Simulation summary

BLYP predicts that a (110)-oriented La2IrPd surface (P4/mmm, No. 123) (5.0 Å slab) (remark: doubtful) has a DOS within ~0.2 eV of EF of 0.513 states/eV per atom. DD-RSH-CAM predicts that a Br-for-I substitution in Rb3OI (P6_3/mmc, No. 194) (1 out of 6) has a computed largest energy gap near the Fermi level of 3.822 eV and a computed gap between the highest occupied and lowest unoccupied levels of 3.822 eV. PBEsol gives a (010)-oriented Ba2CoB2O6 surface (C2/m, No. 12) (7.9 Å slab) (remark: not the ground state) an electron affinity (EA) of 3.6 eV. HSE06 gives a (110)-oriented Nb5W3 surface (P4/mmm, No. 123) (4.5 Å slab) (remark: doubtful: it includes the strain energy of another functional's geometry) a surface energy of 2.9 J m-2. HSE06 predicts that the (100) surface of Zr2Rh2In (P4/mbm) (11.2 Å film) has a computed energy gap of 0.0 eV. HSE06 gives a neutral Si vacancy (9-fold site) in Zr4NiSi4 (C2/m) (27-atom cell, from the pure elements) (remark: doubtful: it includes the strain energy of another functional's geometry) a formation energy of 3.3 eV. PBEsol predicts that neutral antisite Te on the S sublattice (site 1 of 2) in a sheet of ordered In2SSe1.5Te0.5 (20 atoms per supercell, pure elements as reference) has a formation energy of 0.7 eV. PBEsol gives an Ir-for-Co substitution in L21 Co2FeAl (1 out of 16) an energy of substitution of -0.1 eV. r2SCAN+SOC predicts that a (11-20)-oriented LaYAsSb surface (R3m, No. 160) (8.6 Å slab) (remark: doubtful: it includes the strain energy of another functional's geometry) has a surface energy of 1.1 J m-2. PBEsol predicts that Li2TlI2Cl (I-42m, No. 121) has a heat of formation of -1.3 eV/atom. HSE06 predicts that SiS2 (C2, No. 5) has a computed largest energy gap near the Fermi level of 3.520 eV and a computed gap between the highest occupied and lowest unoccupied levels of 3.520 eV. rev-vdW-DF2 predicts that a 2D sheet of CdI2-type HfSe2 (1-layer) has an electron affinity (EA) of 5.1 eV.